Calculated properties

compound & space group & system & theory & remark & result \\
\hline
gaseous CF2⁺ & - & doublet, cation of: difluorocarbene & ωB97X-D3(BJ) & - & E_ZPE 0.231 eV \\
orthorhombic antipolar Hf₀.₅Zr₀.₅O₂ (space group No. 61, Pbca) containing antimony on 6.25% of its cation sites and charge-balancing oxygen vacancies on 1.56% of its O sites & - & stress-free, one quasi-random Hf15Zr15Sb2O63 cell & HSE06 on r²SCAN+rVV10 geometries & not checked against measurements & highest occupied state relative to that of the ferroelectric Pca2_1 phase (anion alignment) 0.04 eV; E_CBM − E_CBM(polar Pca21 phase), aligned at the anions -0.08 eV \\
amorphous InGaO_x (In/Ga = 3/1) & - & Ga atom (bonded to 4 O; 3.16 Å from the defect) at an O vacancy holding one H (charge +1; as H on metal; the missing O was bonded to 3 In and 1 Ga; nearest metals In at 2.1 Å, In at 2.4 Å, In at 2.5 Å, Ga at 3.2 Å and Ga at 3.4 Å) & r2SCAN & such values missed their lab check; a learned potential made the glass; includes a lasting rearrangement of the glass; the sign means little, as η is near 1 & ⁷¹Ga QCC (C_Q) -14.7 MHz; quadrupolar asymmetry 0.96 \\
dipalladium silicide & P6̄2m, no. 189 & randomly placed Si vacancies, 5.8 per 100 lattice sites, or 17% of the Si sites & r²SCAN on PBEsol geometries & many defects may have changed form on relaxing; a cell changed shape, which a film might not allow & Fermi-level DOS per atom 0.33 states/(eV atom) \\
β-gallia & C2/m, no. 12 & magnesium–hydrogen defect pair (Mg_Ga–Hᵢ), charge +1, spin 1/2, on the Ga site with 6 O at a mean 2.00 Å, about C1 symmetry, nucleus: O with 2 Ga at 1.82 Å and 1 Mg at 1.97 Å, 2.83 Å from the atom with the most spin & HSE06 & - & isotropic ¹⁷O HFCC -6.13 MHz; axial component of the ¹⁷O hyperfine tensor, (A∥ − A_iso)/2 -5.64 MHz; ¹⁷O NQCC 5.60 MHz; η_EFG 0.51; site spin magnetisation (Voronoi-cell integration) 0.030 electrons; net s-electron spin within the atom's projector augmented-wave sphere 0.001 electrons \\
the gas-phase dissociative ionization e⁻ + Nb(NMe2)4 → Nb(NMe2)3 + NMe2⁺ + 2 e⁻ & - & - & r²SCAN-D4//ωB97X-D3(BJ) & not checked against measurements; a ground state's spin is unsure; the ion is taken intact, though it has a lower isomer & thermochemical threshold Eth(0 K) 11.94 eV \\
free-standing (11-20) film of 3 cation layers cut from hexagonal (P-3m1) La2O3 & - & indexed on a 3.9 × 3.9 × 6.1 Å cell, bare & r²SCAN+rVV10 & not checked against measurements & in-plane surface stress τ in the direction of the 6.08 Å cell vector (positive in tension) 0.07 N/m; surface stress τ transverse to the 6.08 Å unit-cell edge (τ > 0 tensile) 1.58 N/m; absolute off-diagonal component of the surface stress tensor, with one axis along the 6.08 Å cell edge 0.81 N/m \\
cyclo[C(CHCH2)CCCHCH] adsorbed on Ru(10-15) & - & - & optB88-vdW//rev-vdW-DF2 & the same calculation in rev-vdW-DF2 missed its lab check & formation energy referenced to gas-phase CH₄ and H₂ 5.89 eV \\
surface decomposition of MoO₂I* to MoO₂* + I* on the Si termination of tetragonal-phase MoSi₂(112) & - & - & optB88-vdW//rev-vdW-DF2 & the same calculation in rev-vdW-DF2 missed its lab check; the surface itself rearranges & activation energy (Ea) relative to the adsorbed reactant state 0.07 eV \\
the reaction CH3C(CH2)CH3* → CH3C(CH)CH3* + H* on Si-terminated TaSi2(10-12) & - & - & RPBE//rev-vdW-DF2 & - & transition-state level on the energy profile, with the gas-phase reactant as zero 0.90 eV \\
gas-phase dissociation Zr(NEt2)4 → Zr(NEt2)3 + NEt2 & - & - & PBE0-D3(BJ)//ωB97X-D3(BJ) & not checked against measurements & bond dissociation energy (BDE) at 0 K 3.64 eV \\
clean C54-TiSi₂(001) & - & tetrakis(dimethylamido)hafnium adsorbed on a full inhibitor layer of butylphosphonic acid (bound by BuPO3H2 → PC4H10O3* + H*; 3.8 per nm²), 1.57 nm² cell, gas at 10 Pa & transition-state theory on r²SCAN+rVV10 & not checked against measurements; the slab has a lower form; with estimated vibrations & log10(equilibrium coverage) of the molecularly adsorbed species at 250 °C, as a fraction of sites and with reactions neglected -7.9 \\